Calculated properties

| compound | space group | method | mean atomic volume [Å³ per atom] |
|---|---|---|---|
| Li2V2SeS3 | Pmc21 | r²SCAN+rVV10 | 15.4 |
| SrAlSn | P-6m2 | r²SCAN | 29.3 |
| V2O | P42/mnm | r²SCAN | 11.2 |
| Ge2As2TeSe4 | P-3m1 | HSE06+D3 | 22.1 |
| SrWO4 | I41/amd | r²SCAN+rVV10 | 16.7 |
| MgZrRhGa | F-43m | r²SCAN | 16.4 |
| BaCaZn2O4 | Cm | r²SCAN | 13.9 |
| Sr10Au5Bi2Sb3 | I4/mmm | r²SCAN+rVV10 | 30.4 |
| K7GaAs2 | Immm | r²SCAN | 53.5 |
| Ba2SrCoO4(O2) | P-1 | r²SCAN+U | 16.9 |
| LiGe3N4 | Imm2 | r²SCAN+rVV10 | 12.8 |
| Cu3AgZn4 | I4/mmm | r²SCAN | 13.2 |